| Crystal | Space group | System | Method | Theoretical band gap [eV] |
|---|---|---|---|---|
| Cu2Al2Se2TeS | P1 | - | HSE06 | 2.2 |
| hexagonal CrPdP | P-62m | - | HSE06 | 0.0 |
| monoclinic ordered Sr0.5Ca0.5O2 | C2/m | - | LDA | 2.0 |
| orthorhombic Pb2O3 | Pnma | (001) surface plane, 5.9 Å film | HISS | 2.8 |